DFT results

## pristine Ru(0001) compared to a-SiO<sub>2</sub> with a surface OH density of 4.1 per nm², initial uptake of tricarbonyl(trimethylenemethane)ruthenium after the inhibitor 1-hexyne (100 Pa; a layer with a one-molecule gap in each cell wherever it stays), precursor partial pressure 10 Pa
transition-state theory on r2SCAN+rVV10 (no better than guessing on published processes) results
remark: this method missed its lab check on sticking probabilities; first steps on ideal surfaces, not a film's selectivity; one patch of a glass that a learned potential made; the reference surface relaxed to a lower form; the slab has a lower form; this approach missed its lab check on selectivity; uptake on Ru(0001) is rough
log10 of the ratio of the uptake rate on Ru(0001) to that on SiO<sub>2</sub> at 150 °C: -20.7